Crystal & Space group & Method & Remark & Magnetic moment [μ_B/atom] \\
\hline
BeRe$_2$O$_8$ (beryllium perrhenate) & No. 164 & r2SCAN+rVV10 & - & 0.00 \\
CuCeSi$_2$ & No. 63 & r²SCAN & - & 0.00 \\
HgPo (mercury polonide) & No. 152 & r2SCAN+rVV10 & - & 0.00 \\
PaAsTe & P4/nmm & r2SCAN+rVV10 & the magnetic order is undecided & 0.00 \\
Si$_2$H$_6$Te (disilyl telluride) & No. 34 & r2SCAN+D4 & - & 0.00 \\
Al$_5$CoSc & No. 139 & r²SCAN & - & 0.00 \\
CsAgSe & P63/mmc & GGA-PBE & - & 0.00 \\
MnZnK$_2$F$_6$ & No. 123 & r2SCAN+U & the magnetic order is undecided & 0.00 \\
RbAsCl$_6$ & No. 166 & r2SCAN+rVV10 & - & 0.00 \\
Fe$_2$PbKO$_3$F$_3$ & No. 155 & r2SCAN+U & - & 0.00 \\
Nb$_3$TiC$_2$ & No. 6 & r2SCAN+rVV10 & - & 0.00 \\
Fe$_2$Rb$_3$Br$_2$Cl$_7$ & No. 8 & r2SCAN+U+rVV10 & - & 0.00 \\
AgMnLaGe$_2$ & No. 119 & r²SCAN & - & 0.82 \\
BeMgLaH$_7$ & No. 8 & r²SCAN & - & 0.00 \\
half-Heusler BiCuMg & - & GGA-PBE & - & 0.00 \\
AuI$_2$Br & No. 2 & r2SCAN+rVV10 & - & 0.00 \\
U$_3$P$_2$Te$_2$ & No. 199 & GGA-PBE & - & 1.14 \\
PbCsAs & No. 31 & r2SCAN+rVV10 & - & 0.00 \\
TaAlK$_2$S$_5$ & No. 2 & r2SCAN+rVV10 & - & 0.00 \\
Rh$_5$Th$_2$B$_4$ & No. 69 & r²SCAN & - & 0.00 \\
Zr$_6$SiSb$_2$ & No. 189 & GGA-PBE & - & 0.00 \\
Cs2LiAlF6 & P-3m1 & GGA-PBE & - & 0.00 \\
Li$_7$SbS$_2$ & No. 156 & r²SCAN & - & 0.00 \\
Tl2AgGaF6 & Fm-3m & HSE & - & 0.00 \\